Calculated properties

crystal & space group & case & theory & ionization potential [eV] \\
\hline
β-Si$_{3}$N$_{4}$ & - & (0001)-oriented surface, slab thickness = 5.8 Å & RPBE & 6.06 \\
Ge$_{5}$SiC$_{2}$ & No. 156 & (11-20)-oriented surface, slab thickness = 9.0 Å & DFT (PBEsol) & 4.61 \\
Mg$_{2}$ZnO$_{3}$ & No. 12 & (100)-oriented surface, slab thickness = 19.2 Å & HSE06@PBE & 6.57 \\
InAlN2 & - & (11-20) film, about 8 Å thick (on the ordered crystal's own axes) & HSE06 hybrid DFT & 5.99 \\